Within DD-PBE0 on HSE06 geometries, a Sc(Hf)-Ta(Hf) pair in monoclinic HfO2 (charge -1, spin 1/2, about C1 symmetry, nucleus: Sc with 7 O at 2.06 to 2.34 Å, part of the defect, 3.25 Å from the atom with the most spin) (remark: transition-metal guests' couplings missed their lab check) is found to have an isotropic ⁴⁵Sc hyperfine coupling constant A_iso of 4.90 MHz and a (A∥ − a_iso)/2 for the ⁴⁵Sc nucleus of 0.58 MHz.

Within G0W0@ωB97X-D3(BJ)//ωB97X-D3(BJ), gaseous SiF3(O2CH) (name: trifluoro(formato)silane) (remark: not checked against measurements) is found to have a BE of occupied level 11 (levels counted from the highest, degeneracies grouped) of 20.5 eV, a BE of occupied level 12 (levels counted from the highest, degeneracies grouped) of 23.0 eV, a BE of occupied level 13 (levels counted from the highest, degeneracies grouped) of 32.5 eV, a BE of occupied level 14 (levels counted from the highest, degeneracies grouped) of 35.0 eV, a BE of occupied level 15 (levels counted from the highest, degeneracies grouped) of 38.4 eV and a BE of occupied level 16 (levels counted from the highest, degeneracies grouped) of 39.2 eV.

Within r2SCAN meta-GGA, interstitial B in ScAl (Pm-3m) (most stable site, B next to 2 Al and 4 Sc) is found to have a partial charge on boron from Bader analysis of -2.81 e and a V_Bader(B) of 19.0 Å³.

Within r2SCAN meta-GGA, a Si(Al)-Va(N) pair in wurtzite AlN (P63mc) (μ_tot(q = -2) = 0 μB, μ_tot(q = -3) = 1 μB) (remark: one charge is never the lowest (negative U); one vibration describes it poorly; such barriers missed their lab check, and real ones can be far lower) is found to have an Eb,n (classical, CC diagram, q = -2 before capture) of 0.15 eV and a Marcus-theory energy barrier to electron capture, initial charge -2 of 0.10 eV.